DFT results

Within PBEsol with spin-orbit coupling, Na2AuBi (space group Cmcm) is found to have an E_inv (PBEsol, negative for inverted bands) of 0.10 eV.